{"compound": "Gd1 In3 O6", "space_group": "C2", "method": "r2SCAN meta-GGA", "density [g/cm³]": 7.21, "energy above competing phases [meV/atom]": 32, "cohesive energy [eV/atom]": 5.12}
{"compound": "Au2 Ge1 Mo1 O6", "space_group": "P-1", "method": "r2SCAN meta-GGA", "density [g/cm³]": 7.51, "energy above competing phases [meV/atom]": 72, "cohesive energy [eV/atom]": 4.67}
{"compound": "N3 Si1 Ta1", "space_group": "Pc", "method": "r2SCAN meta-GGA", "density [g/cm³]": 7.09, "energy above competing phases [meV/atom]": 48, "cohesive energy [eV/atom]": 6.63}
{"compound": "Hg3 Mg1 O4", "space_group": "C2", "method": "r²SCAN+rVV10", "density [g/cm³]": 10.31, "energy above competing phases [meV/atom]": 72, "cohesive energy [eV/atom]": 2.95}